We ran r2SCAN on Sc$_{4}$AsSe$_{3}$ (No. 164) and found that its volumetric mass density is 4.98 g cm⁻³, its energy relative to competing phases is -1 meV per atom, its cohesive energy of the solid is 5.12 eV per atom and its Fermi-level density of states is 0.43 per eV per atom. When ReAgBa$_{2}$O$_{6}$ (No. 225) is calculated with r2SCAN, the volumetric mass density is 7.34 g cm⁻³, the energy relative to competing phases is 20 meV per atom and the cohesive energy of the solid is 5.34 eV per atom. When C4N4S3 (Pbcn) is calculated with r²SCAN+rVV10, the volumetric mass density is 1.96 g cm⁻³, the energy relative to competing phases is 564 meV per atom and the cohesive energy of the solid is 4.84 eV per atom. When Ca$_{7}$Rb$_{2}$ (No. 164) is calculated with r²SCAN+rVV10, the volumetric mass density is 1.71 g cm⁻³, the energy relative to competing phases is 72 meV per atom, the cohesive energy of the solid is 1.84 eV per atom and the Fermi-level density of states is 0.69 per eV per atom.